According to r²SCAN+rVV10, a (211)-oriented surface of spinel MgIn₂S₄ has a surface energy of 0.8 J m⁻².
According to DFT (r2SCAN), the (311) surface of CdZn2F6 (Pbcn) has a surface energy of 0.6 J m⁻².
At the DFT (r2SCAN) level, a (011̄1)-oriented surface of rhombohedral TiSnO₃ (#160) shows a surface energy of 0.7 J m⁻².
According to r²SCAN+rVV10, a (0001)-oriented surface of rhombohedral Ta₂MoTe₂S₄ (#166) has a surface energy of 0.2 J m⁻².
At the DFT (r2SCAN) level, a (102)-oriented surface of tetragonal Ir₂Ga₂Sn (#116) shows a surface energy of 1.3 J m⁻².
According to r²SCAN+rVV10, a (011)-oriented surface of monoclinic CsRb₃Cd₄Cl₁₂ (#6) has a surface energy of 0.3 J m⁻².
According to r²SCAN+rVV10, a (101̄1)-oriented surface of anti-La2O3-type Mg₃Sb₂ has a surface energy of 0.7 J m⁻².
According to DFT (r2SCAN), a (111)-oriented surface of cubic Mg₃Ni₂ (#213) (no spin) has a surface energy of 1.1 J m⁻².
At the DFT (r2SCAN) level, the (10-11) surface of Sc2HfTaOs4 (R-3m) shows a surface energy of 3.1 J m⁻².
At the DFT (r2SCAN) level, a (111)-oriented surface of monoclinic AgNi₂O₄ (#10) shows a surface energy of 0.8 J m⁻².
At the r²SCAN+U+rVV10 level, a (010)-oriented surface of orthorhombic Cu₂O (#46) shows a surface energy of 1.5 J m⁻².
At the r²SCAN+rVV10 level, a (11̄0)-oriented surface of triclinic Ag₄Hg₃Sn₂Se₉ (#1) (remark: may be polar) shows a surface energy of 0.4 J m⁻².
According to r²SCAN+rVV10, a (100)-oriented surface of orthorhombic SnP₂N₄ (#35) has a surface energy of 1.5 J m⁻².
At the r²SCAN+rVV10 level, the (112) surface of NaAgSnTe2 (P4/nmm) shows a surface energy of 0.4 J m⁻².
According to DFT (r2SCAN), a (102)-oriented surface of monoclinic W₂P (#11) has a surface energy of 2.4 J m⁻².
According to DFT (r2SCAN), a (001)-oriented surface of triclinic Mn₄Fe₃Ga₂ (#2) has a surface energy of 1.8 J m⁻².
At the DFT (r2SCAN) level, a (011̄2)-oriented surface of rhombohedral Sc₅Ti₃N₈ (#166) shows a surface energy of 1.4 J m⁻².
At the DFT (r2SCAN) level, a (101̄1)-oriented surface of rhombohedral BeS (#160) shows a surface energy of 0.8 J m⁻².
At the DFT (r2SCAN) level, a (170)-oriented surface of orthorhombic PrPtGa₂ (#63) shows a surface energy of 1.2 J m⁻².
At the r²SCAN+rVV10 level, a (110)-oriented surface of orthorhombic Cs₂TiTe₃ (#63) (remark: perhaps lowered by a distortion) shows a surface energy of 0.3 J m⁻².
According to DFT (r2SCAN), a (101̄1)-oriented surface of trigonal PbGe₂O₆ (#162) has a surface energy of 1.1 J m⁻².
At the DFT (r2SCAN) level, the (101) surface of HfAl2Ge (I4/mmm) shows a surface energy of 1.3 J m⁻².
At the r²SCAN+rVV10 level, a (100)-oriented surface of cubic B₄AsP₃ (#215) shows a surface energy of 2.5 J m⁻².
According to DFT (r2SCAN), a (110)-oriented surface of orthorhombic Ta₃VNi₂ (#42) has a surface energy of 2.8 J m⁻².